First-principles data

Q: What does GGA-PBEsol give for Co₃Ni₃Cu in P6₃/m, No. 176?
A: The electronic density of states near the Fermi level (within about 0.4 eV) is 1.145 states/eV per atom, the spin polarization near the Fermi level is -68.43 %, the polycrystalline shear modulus in the Voigt-Reuss-Hill approximation is 91.28 GPa, the Hill Young's modulus EH is 241.2 GPa, the stiffness matrix element C11 is 362.8 GPa and the stiffness matrix element C12 is 178.0 GPa.

Q: What does SOGGA give for O incorporated on the As sublattice (O_As) in NiAs-type aluminum arsenide (1/18 substitution)?
A: The electronic density of states near the Fermi level (within about 0.4 eV) is 0.195 states/eV per atom.